{"compound": "Ir", "space_group": "Fm-3m", "system": "adsorbed atomic C on the (111) surface, unreconstructed, with the B step (close-packed, with a triangular microfacet), on the vicinal (332) surface with terraces 12.5 Å wide, one C per 8.1 Å of step, with C at the step, bonded to 1 Ir of the step's edge", "method": "GGA-PBEsol", "remark": "not checked against measurements; on a coarse k-mesh; may be a saddle", "relative energy ΔE with respect to the preferred site at the step [eV]": 1.67}